First-principles data

EDIP (force field) run on 2H-SiC (P63mc), under +2.25% shear between [0001] and [1-100] finished: elastic strain energy = 2.326 meV/atom, shear stress = 3.179 GPa
SevenNet-l3i5 (machine-learned potential) run on WMo3 (P2/m), +1.5% biaxial strain in the (001) plane finished: elastic strain energy = 5.112 meV/atom, mean in-plane normal stress in the tension-positive convention = 3.368 GPa
PET-OMat-S (machine-learned potential) run on rock-salt BaSe (Fm-3m), +3.6% uniaxial strain along [111] finished: elastic strain energy = 6.213 meV/atom, longitudinal stress in uniaxial tension (+) or compression (−) = 1.547 GPa
PET-OMat-S (machine-learned potential) run on rhombohedral BaTiO3 (R3m), -1% biaxial strain in the (0001) plane finished: elastic strain energy = 2.392 meV/atom, mean in-plane normal stress in the tension-positive convention = -2.901 GPa
PET-OMAD-S (machine-learned potential) run on tetragonal Cd4La (I4/mmm), under +1.8% shear between [100] and [001] finished: elastic strain energy = 0.750 meV/atom, shear stress = 0.514 GPa
DFT (LDA) run on cubic GaRbO2 (Fd-3m), (001) biaxial strain, ε = +1% finished: elastic strain energy = 0.412 meV/atom, mean in-plane normal stress in the tension-positive convention = 0.374 GPa
DFT-PBEsol run on trigonal Sn2GeTe3 (P-3m1), (0001) biaxial strain, ε = -1% (remark: doubtful) finished: elastic strain energy = 1.214 meV/atom
PBE+D3(BJ) run on monoclinic W4S5Se3 (Cm), (100) biaxial strain, ε = +1% finished: elastic strain energy = 2.937 meV/atom, mean in-plane normal stress in the tension-positive convention = 2.644 GPa
PBEsol+D3 run on monoclinic Cd4Mg3SeTe6 (Cm), ε_biax = +2% in the (001) plane, all other strains zero finished: elastic strain energy = 7.668 meV/atom, mean in-plane normal stress in the tension-positive convention = 1.843 GPa
EAM (force field) run on tetragonal Ni6PtFe (P4/mmm), (001) biaxial strain, ε = -4.5% finished: elastic strain energy = 30.02 meV/atom, mean in-plane normal stress in the tension-positive convention = -10.58 GPa
DFT-PBE run on orthorhombic NbPb2LaO6 (Amm2), (001) biaxial strain, ε = -0.75% finished: elastic strain energy = 0.841 meV/atom, mean in-plane normal stress in the tension-positive convention = -0.874 GPa
GFN1-xTB (tight binding) run on monoclinic Bi3SbTe6 (Cm), (100) biaxial strain, ε = -2% finished: elastic strain energy = 4.630 meV/atom, mean in-plane normal stress in the tension-positive convention = -1.235 GPa
DFT-r2SCAN run on hexagonal PbGaTi6 (P-6m2), +3% strain along [11-20], no Poisson relaxation finished: elastic strain energy = 7.140 meV/atom, longitudinal stress in uniaxial tension (+) or compression (−) = 4.401 GPa
PET-OMat-S (machine-learned potential) run on orthorhombic NiFe4 (Fmmm), (001) biaxial strain, ε = -1.5% finished: elastic strain energy = 4.874 meV/atom, mean in-plane normal stress in the tension-positive convention = -4.714 GPa
Stillinger-Weber (force field) run on trigonal Zn2SSe (P3m1), (0001) biaxial strain, ε = +1% finished: elastic strain energy = 1.765 meV/atom, mean in-plane normal stress in the tension-positive convention = 1.318 GPa
PET-OMat-S+D3(BJ) (machine-learned potential) run on In6WO12 (R-3), +4.5% biaxial strain in the (0001) plane, other dimensions held finished: elastic strain energy = 46.80 meV/atom, mean in-plane normal stress in the tension-positive convention = 11.67 GPa
PBE+D3(BJ) run on hexagonal Ga2TeSe (P63mc), (0001) biaxial strain, ε = +3% finished: elastic strain energy = 12.48 meV/atom, mean in-plane normal stress in the tension-positive convention = 2.425 GPa
DFT-PBE run on trigonal GaIn2P3 (P3m1), ε_biax = +2% in the (0001) plane, all other strains zero finished: elastic strain energy = 8.397 meV/atom, mean in-plane normal stress in the tension-positive convention = 2.801 GPa
DFT-r2SCAN run on cubic AgYCs2F6 (Fm-3m), (110) biaxial strain, ε = +4.5% finished: elastic strain energy = 12.26 meV/atom, mean in-plane normal stress in the tension-positive convention = 2.129 GPa
PET-OMat-S (machine-learned potential) run on D023 Al3Hf, (110) biaxial strain, ε = +1% finished: elastic strain energy = 2.338 meV/atom, mean in-plane normal stress in the tension-positive convention = 2.182 GPa
MACE-MPA-0 (machine-learned potential) run on monoclinic GeSiN2O (Cm), uniaxial strain ε = +3% along [010] finished: elastic strain energy = 8.077 meV/atom, longitudinal stress in uniaxial tension (+) or compression (−) = 6.717 GPa
PET-MAD-S 1.6 (machine-learned potential) run on α-VNaO3 (C2/c), (001) biaxial strain, ε = -2% finished: elastic strain energy = 2.058 meV/atom, mean in-plane normal stress in the tension-positive convention = -1.285 GPa
DFT-PBE run on trigonal Ga3InSb4 (P3m1), ε_biax = +3% in the (0001) plane, all other strains zero finished: elastic strain energy = 17.13 meV/atom, mean in-plane normal stress in the tension-positive convention = 2.680 GPa
PET-OMat-S (machine-learned potential) run on tetragonal TiZrPb2O6 (P4mm), (001) biaxial strain, ε = -1.2% finished: elastic strain energy = 0.729 meV/atom, mean in-plane normal stress in the tension-positive convention = -0.645 GPa
PET-MAD-S 1.6 (machine-learned potential) run on rhombohedral MgO (R-3m), ε_biax = +1.5% in the (0001) plane, all other strains zero finished: elastic strain energy = 5.353 meV/atom, mean in-plane normal stress in the tension-positive convention = 5.899 GPa
DFT-PBE run on argutite (GeO2), ε_biax = +2.25% in the (110) plane, all other strains zero finished: elastic strain energy = 17.35 meV/atom, mean in-plane normal stress in the tension-positive convention = 12.09 GPa
GFN1-xTB (tight binding) run on tetragonal PbGeSi14 (P-42m), uniaxial strain ε = -0.8% along [001] finished: elastic strain energy = 0.362 meV/atom, longitudinal stress in uniaxial tension (+) or compression (−) = -0.613 GPa
DFT (LDA) run on BiCl3, sheet, uniaxial strain of +0.8% in the sheet plane, transverse to the shortest primitive vector finished: elastic strain energy = 0.044 meV/atom, σ2D (uniaxial, tensile positive) = 0.034 N/m
Tersoff (force field) run on trigonal Ge5Si3 (P3m1), uniaxial strain ε = -1.6% along [11-20] finished: elastic strain energy = 2.480 meV/atom, longitudinal stress in uniaxial tension (+) or compression (−) = -2.283 GPa
MACE-MPA-0 (machine-learned potential) run on tetragonal Zn4CdTe5 (I-4m2), (001) biaxial strain, ε = +1% finished: elastic strain energy = 0.927 meV/atom, mean in-plane normal stress in the tension-positive convention = 0.471 GPa
MACE-MPA-0 (machine-learned potential) run on BiSbSe3, sheet, ε_biax = +1% in plane finished: elastic strain energy = 1.249 meV/atom, mean in-plane 2D stress (positive = tensile) = 0.667 N/m
PET-OMat-S (machine-learned potential) run on monoclinic CuCo (C2/m), uniaxial strain ε = +1.6% along [100] finished: elastic strain energy = 1.413 meV/atom, longitudinal stress in uniaxial tension (+) or compression (−) = 2.471 GPa